DFT results

Within r²SCAN, S<sub>i</sub> diffusion in cubic titanium nitride (TiN) in Fm-3m (at the rate-limiting saddle point for three-dimensional migration, S adjacent to 2 N and 2 Ti, while at equilibrium S replaces one N and pushes it off its site) is found to have a shortest sulfur-nitrogen distance of 1.79 angstrom, a shortest sulfur-titanium distance of 2.10 angstrom, a d(S–nearest ideal N site) of 1.50 angstrom and a S hop length of 1.55 angstrom.